Q: What does PBEsol on HSE06+D3(BJ) geometries give for an O vacancy (charge 0; 1.5 Å into the amorphous HfO2 from the interface; nearest its centre are Hf at 1.9 Å, Hf at 2.0 Å and O at 2.1 Å) in a stack of amorphous HfO2 on monolayer WSe2 (remark: atoms' shifts narrowly missed their lab check; one small model of the interface)?
A: The defect-induced Se 3d BE shift in the initial-state approximation (one atom, 3.6 Å from the defect center) is 0.00 eV, the defect-induced Se 3d BE shift in the initial-state approximation (one atom, 3.7 Å from the defect center) is -0.07 eV, the defect-induced O 1s BE shift in the initial-state approximation (one atom, 3.8 Å from the defect center) is -0.12 eV and the defect-induced O 1s BE shift in the initial-state approximation (one atom, 3.9 Å from the defect center) is -0.12 eV.